When Mg₃MoN₄ [#215] is calculated with r²SCAN, the B_0 is 134 GPa. When RbBaSr3MgSbTe4 [P4/nmm] (temperature: 300) is calculated with HSE06, the c-axis lattice thermal conductivity at 300 K from the Boltzmann transport equation with HSE06 is 1.02 W/m-K.